| Formula | Symmetry | Theory | Result |
|---|---|---|---|
| AgZnNiF6 | C2/c | r²SCAN+U | shortest Zn–F bond length 1.95 angstrom; shortest Ni–F bond length 1.97 angstrom; shortest Ag–F bond length 2.13 angstrom |
| SnIr2Si2 | I4/mmm | r2SCAN meta-GGA | shortest Ir–Si bond length 2.37 angstrom; shortest Ir–Sn bond length 3.02 angstrom |
| SnPtRuMg | Pmmm | r2SCAN meta-GGA | shortest Mg–Pt bond length 2.73 angstrom; shortest Ru–Sn bond length 2.73 angstrom |
| Ti5Sn2Sb | Pbam | r2SCAN meta-GGA | shortest Ti–Sb bond length 2.72 angstrom; Ti–Ti nearest-neighbor distance 2.72 angstrom; shortest Ti–Sn bond length 2.78 angstrom |
| Al3CuY2 | Cm | r2SCAN meta-GGA | shortest Cu–Al bond length 2.53 angstrom; Al–Al nearest-neighbor distance 2.65 angstrom; shortest Y–Al bond length 3.04 angstrom; shortest Y–Cu bond length 3.06 angstrom |
| YSc3Ni2 | C2/m | r2SCAN meta-GGA | Ni–Ni nearest-neighbor distance 2.35 angstrom; shortest Sc–Ni bond length 2.45 angstrom; shortest Y–Ni bond length 2.89 angstrom |
| ZnAuAgHf | F-43m | r2SCAN meta-GGA | shortest Ag–Zn bond length 2.82 angstrom; shortest Hf–Au bond length 2.82 angstrom |
| C10H12O8 | P-1 | r²SCAN+rVV10 | shortest C–H bond length 1.08 angstrom; shortest C–O bond length 1.21 angstrom; C–C nearest-neighbor distance 1.34 angstrom |
| C6H3ClF3NO | P21/c | r²SCAN+rVV10 | shortest H–N bond length 1.03 angstrom; shortest C–H bond length 1.08 angstrom; shortest C–O bond length 1.24 angstrom; shortest C–F bond length 1.35 angstrom; C–C nearest-neighbor distance 1.36 angstrom; shortest C–Cl bond length 1.72 angstrom |
| SnPt4La6 | Cmcm | r2SCAN meta-GGA | shortest La–Pt bond length 2.86 angstrom; shortest La–Sn bond length 3.26 angstrom |
| MnTi2Te6 | C2/m | r²SCAN+rVV10 | shortest Mn–Te bond length 2.71 angstrom; shortest Ti–Te bond length 2.75 angstrom |
| SrPuH2Cl8 | C2/m | r²SCAN+rVV10 | shortest H–Cl bond length 1.34 angstrom; shortest Pu–Cl bond length 2.57 angstrom; shortest Sr–Cl bond length 2.86 angstrom |
| Ti2Ba3S7 | I4/mmm | r2SCAN meta-GGA | shortest Ti–S bond length 2.40 angstrom; shortest Ba–S bond length 3.16 angstrom |
| ErPrK2Se4 | P2/m | r²SCAN+rVV10 | shortest Er–Se bond length 2.86 angstrom; shortest Pr–Se bond length 2.97 angstrom; shortest K–Se bond length 3.24 angstrom |
| Al5Ga3Ca2 | Ibam | r2SCAN meta-GGA | shortest Ga–Al bond length 2.49 angstrom; shortest Ca–Ga bond length 3.25 angstrom |
| Bi4PtRh | P21/c | r²SCAN+rVV10 | shortest Rh–Bi bond length 2.72 angstrom; shortest Pt–Bi bond length 2.78 angstrom |
| ZrAgKSe3 | Cmcm | r²SCAN+rVV10 | shortest Ag–Se bond length 2.55 angstrom; shortest Zr–Se bond length 2.74 angstrom; shortest K–Se bond length 3.26 angstrom |
| GdY3(PO4)4 | Cm | r2SCAN meta-GGA | shortest P–O bond length 1.54 angstrom; shortest Y–O bond length 2.31 angstrom; shortest Gd–O bond length 2.33 angstrom |
| Rh2La5 | C2/c | r2SCAN meta-GGA | shortest La–Rh bond length 2.76 angstrom |
| U3MgK4N8 | R-3m | r2SCAN meta-GGA | shortest U–N bond length 2.17 angstrom; shortest Mg–N bond length 2.38 angstrom; shortest K–N bond length 2.82 angstrom |
| OsCoRaO6 | P312 | r²SCAN+U | shortest Os–O bond length 1.88 angstrom; shortest Co–O bond length 1.89 angstrom; shortest Ra–O bond length 2.75 angstrom |
| ZrRu2Si | Fm-3m | r2SCAN meta-GGA | shortest Ru–Si bond length 2.67 angstrom; shortest Ru–Zr bond length 2.67 angstrom |
| C10H10S8 | P-1 | r²SCAN+rVV10 | shortest C–H bond length 1.09 angstrom; C–C nearest-neighbor distance 1.35 angstrom; shortest C–S bond length 1.74 angstrom |
| RbPtUSe3 | Cmcm | r²SCAN+rVV10 | shortest Pt–Se bond length 2.50 angstrom; shortest U–Se bond length 2.82 angstrom; shortest Rb–Se bond length 3.42 angstrom |
| filled skutterudite Ru4PrAs12 | - | r2SCAN meta-GGA | shortest Ru–As bond length 2.45 angstrom; shortest Pr–As bond length 3.25 angstrom |
| AgPd2Ca8 | Cm | r2SCAN meta-GGA | shortest Ca–Pd bond length 2.95 angstrom; shortest Ca–Ag bond length 3.17 angstrom |
| Al7Sr | Fm-3m | r2SCAN meta-GGA | Al–Al nearest-neighbor distance 3.00 angstrom; shortest Sr–Al bond length 3.00 angstrom |
| ZnMn2GeO6 | R3 | r²SCAN+U | shortest Ge–O bond length 1.86 angstrom; shortest Mn–O bond length 1.92 angstrom; shortest Zn–O bond length 1.98 angstrom |
| K2Cr2O7 | C2/c | r2SCAN meta-GGA | shortest Cr–O bond length 1.60 angstrom; shortest K–O bond length 2.76 angstrom |
| Rh2AgSe4 | Fd-3m | r2SCAN meta-GGA | shortest Rh–Se bond length 2.49 angstrom; shortest Ag–Se bond length 2.57 angstrom |
| Rh4GdB4 | P42/nmc | r2SCAN meta-GGA | B–B nearest-neighbor distance 1.81 angstrom; shortest Rh–B bond length 2.20 angstrom; shortest Gd–Rh bond length 2.96 angstrom |
| PaRb3Te4 | Cmmm | r²SCAN+rVV10 | shortest Pa–Te bond length 2.92 angstrom; shortest Rb–Te bond length 3.52 angstrom |